{"compound": "tetragonal Ti3MoRh intermetallic", "space_group": "I4mm", "method": "DFT (r2SCAN)", "cell volume per atom [Å^3/atom]": 15}
{"compound": "trigonal LaMg2Bi2 intermetallic", "space_group": "P-3m1", "method": "DFT (r2SCAN)", "cell volume per atom [Å^3/atom]": 31}
{"compound": "rhombohedral Fe4CoAl2 intermetallic", "space_group": "R-3m", "method": "DFT (r2SCAN)", "cell volume per atom [Å^3/atom]": 12}
{"compound": "CsLiCl2", "space_group": "C2/c", "method": "DFT (r2SCAN)", "cell volume per atom [Å^3/atom]": 30}
{"compound": "hexagonal Ru3Pt intermetallic", "space_group": "P-6m2", "method": "DFT (r2SCAN)", "cell volume per atom [Å^3/atom]": 14}
{"compound": "rhombohedral Bi6O8S", "space_group": "R-3", "method": "DFT (r2SCAN)", "cell volume per atom [Å^3/atom]": 19}
{"compound": "tetragonal sodium silver fluoride (NaAg4F5)", "space_group": "I4/m", "method": "DFT (r2SCAN)", "cell volume per atom [Å^3/atom]": 14}
{"compound": "hexagonal KGeP", "space_group": "P63mc", "method": "DFT (r2SCAN)", "cell volume per atom [Å^3/atom]": 25}